Simulation summary

Calculations on W2ZrSi2 [I4/mmm] with SevenNet-l3i5 (machine-learned potential) (remark: without LO-TO splitting) yield a maximum zone-center phonon frequency (no LO-TO splitting) of 467 cm⁻¹.
Calculations on cubic Li₂IrIn [F4̄3m] with PBEsol yield a softest optical mode frequency at q = 0 (negative if unstable) of 151.9 cm⁻¹.
With PBEsol, we obtain for trigonal InGaAlP₃ [P3m1] a theoretical density of 3.845 g/cm³, a mean NN distance of 2.384 Å, a cell parameter a of 3.956 Å, a lattice parameter c of 9.703 Å and a P-site bond length averaged over the 4 nearest neighbours of 2.425 Å.
With PBEsol, we obtain for orthorhombic GeTiO₄ [Cmmm] a calculated min. direct gap of 1.214 eV.
With LDA (VWN), we obtain for trigonal TiSnTaS₆ [P3m1] (ε_biax = +2% in the (0001) plane) a calculated bandgap of 0.00 eV.
With PET-OMat-S+D3(BJ) (machine-learned potential), we obtain for trigonal Ga₂AlN₃ [P3m1] an atomic volume of 11.1 Å3/atom.
With MACE-MPA-0 (machine-learned potential), we obtain for Be2TaVP2 [P-6m2] (remark: doubtful: it relaxed to a cell whose proportions differ from the given one's by over 8%) a softest optical mode frequency at q = 0 (negative if unstable) of 159.3 cm⁻¹.
With PBE+D3(BJ), we obtain for monoclinic Mo₄SSe₇ [Cm] ([010] axis strained uniaxially by +0.8%) an atomic volume of 19.5 Å3/atom.
Calculations on SrCaZr2O6 [Cmmm] with PBE yield an effective mass of electrons of 0.55 m₀.
Calculations on hexagonal Ag₂In [P6₃/mmc] with PBEsol yield an E_f of -0.03 eV per atom.
Calculations on AgAlGe [F-43m] with MACE-MPA-0 (machine-learned potential) yield an atomic volume of 19.8 Å3/atom.
Calculations on Al3As2Sb [P3m1] (-0.75% uniaxial strain along [0001]) with PBEsol yield an atomic volume of 24.9 Å3/atom.